Calculated properties

At the PBEsol ΔSCF on HSE06 geometries level, an O atom (bonded to 2 Si at 1.61 Å with an angle of 140°; 3.6 Å from the defect's centre; 3.0 Å into the amorphous SiO2 from the interface) at a Si dangling bond (backed by three Si, a centre of the Pb family) with added SH (charge 0; 0.3 Å into the amorphous SiO2 from the interface) in a stack of SiO2 film on the Si(001) substrate in model 3 (remark: atoms' shifts narrowly missed their lab check; one small model of the interface) shows an EB − ⟨EB⟩ for O 1s (average taken inside the amorphous SiO2 without the defect) of -0.34 eV, an O 1s binding energy shift due to initial-state effects, relative to the line averaged over the interior of the amorphous SiO2 before the defect is introduced of -0.19 eV and an O 1s CLS, screening part (ref. mean line inside defect-free a-SiO2) of -0.15 eV.